Within r2SCAN with HSE06 band edges, Mo on Ga's site in GaAl7N8 (space group Cm) (an ordered alloy) (remark: a charge may not be stable) is found to have a lowest stable charge state of -2 e.
An interstitial Cu atom (Cu(i)) in polar orthorhombic hafnium oxide (space group Pca2_1, #29) was studied in r2SCAN with HSE06 band edges (remark: a lower state may be missing; the carriers may be the host's own; a further charge may be stable), where its lowest stable charge state equals -1 e.
Si-site Rh (RhSi) in sinoite (disilicon dinitride oxide) was studied in DD-RSH-CAM, where its lowest stable charge state equals -4 e.
Within r2SCAN+rVV10 with HSE06 band edges, Cd-site Ni (NiCd) in greenockite (cadmium sulfide) (remark: a charge may not be stable; this method missed its lab check) is found to have a lowest stable charge state of -1 e.
Within HSE06, Ba-site Ru (RuBa) in tetragonal barium titanate (remark: the perfect host is probably unstable at 0 K; a charge may not be stable; a further charge may be stable) is found to have a lowest stable charge state of -2 e.
Within r2SCAN with HSE06 band edges, O-site B (BO) in cubic dysprosium oxide (remark: a charge may not be stable; a further charge may be stable) is found to have a lowest stable charge state of -3 e.
Al-site Ta (TaAl) in Al7BN8 (space group Cm, #8) (an ordered alloy, on the 4b site with 4 N neighbours at a mean 1.90 Å) was studied in HSE06 (remark: a charge may not be stable; the carriers may be the host's own; a further charge may be stable), where its lowest stable charge state equals -3 e.
Within HSE06, an interstitial Zn atom (Zn(i)) in C-type yttrium oxide (remark: a lower state may be missing; the guest may have taken a host atom's site; a further charge may be stable; this method missed its lab check) is found to have a lowest stable charge state of -2 e.
Within HSE06, Ga-site Cu (CuGa) in alpha-gallium oxide (remark: a charge may not be stable; this method missed its lab check) is found to have a lowest stable charge state of -2 e.
Within DD-RSH-CAM, W-site Sr (SrW) in 2H-tungsten diselenide (space group P6_3/mmc, #194) (remark: a further charge may be stable; a charge may not be stable) is found to have a lowest stable charge state of -2 e.
Within DD-RSH-CAM, interstitial N in CaF2 (space group Fm-3m) (remark: a lower state may be missing; the guest may have taken a host atom's site; a further charge may be stable; this method missed its lab check) is found to have a lowest stable charge state of -3 e.
Si-site Ag (AgSi) in β-silicon carbide was studied in r2SCAN with HSE06 band edges, where its lowest stable charge state equals -1 e.
Within DD-RSH-CAM, Pt on In's site in zinc-blende InP (space group F-43m) (remark: a charge may not be stable) is found to have a lowest stable charge state of -2 e.
Within DD-RSH-CAM, an interstitial Cr atom (Cr(i)) in zinc blende gallium phosphide (remark: a lower state may be missing; this method missed its lab check) is found to have a lowest stable charge state of 0.00 e.
Within HSE06, K on Mo's site in 2H-MoS2 (space group P63/mmc) (remark: a lower state may be missing) is found to have a lowest stable charge state of -2 e.
Within r2SCAN with HSE06 band edges, an interstitial Al atom (Al(i)) in ferroelectric lithium tantalate (remark: a lower state may be missing; a further charge may be stable) is found to have a lowest stable charge state of 1 e.